| formula | space group | system | theory | remark | square-wire resistivity at 295 K (5 nm wide) [μΩ cm] | square-wire resistivity at 295 K (10 nm wide) [μΩ cm] | square-wire resistivity at 295 K (20 nm wide) [μΩ cm] |
|---|---|---|---|---|---|---|---|
| Ni3Sn | Pmmn | (001) top surface, current in that plane and perpendicular to [100], single crystal with fully diffuse surfaces, with the a axis shorter than b | r2SCAN + a Boltzmann size-effect model | not checked against measurements; its bulk resistivity comes from a calculation that missed its lab check | 40.0 | 24.5 | 16.6 |
| YNi4B | P6/mmm | (10-10) top surface, current along [-12-10], single crystal with fully diffuse surfaces | r2SCAN + a Boltzmann size-effect model | not checked against measurements; its bulk resistivity comes from a calculation that missed its lab check | 67.9 | 48.6 | 38.5 |